Task: estimate the DFT (LDA) result for hexagonal Nb6FeSn2 (P-62m).
Answer: DOS near E_F (about ±0.2 eV) 0.793 states/eV per atom